Simulation summary

- vacuum-separated HfO₂ (011) slab containing 8 cation planes and constructed from the non-centrosymmetric orthorhombic structure (space group Pca2_1), c as polar axis, positive polar surface decorated with F⁻ and negative one with H⁺, areal density 1 per 37 Å² each: one-shot HSE06 on r²SCAN+rVV10 orbitals and geometries (remark: not checked against measurements; sensitive to the arrangement of H; the k-mesh can miss a band edge) ionisation energy (polarization's positive face) 8.97 eV, ionisation energy (polarization's negative face) 6.41 eV, electron affinity (polarization's positive face) 3.79 eV, electron affinity (polarization's negative face) 1.23 eV, computed band gap (counting any surface states) 5.18 eV
- antipolar o-ZrO₂ (100) film (Pbca, freestanding, 6 cation layers thick), orientation referred to a 10.1 Å × 5.3 Å × 5.1 Å cell, in-plane strain εxx = εyy = +3%, uncovered faces: HSE06 on r²SCAN+rVV10 geometries (remark: this method missed its lab check; it may have no barrier to the lower form; only metastable; the k-mesh can miss a band edge) ionisation energy (from the bulk band edge, mean of both faces) 8.69 eV
- isolated slab with 5 metal-atom layers built from bulk P21/c Hf₀.₅Zr₀.₅O₂ in the (111) orientation, ordered in alternate Hf and Zr planes, lattice relaxed in the film plane, areas from the initial cut, zero adsorbate coverage: r²SCAN+rVV10 (remark: the same calculation in HSE06 missed its lab check; the k-mesh can miss a band edge) ionisation energy (from the bulk band edge, mean of both faces) 7.25 eV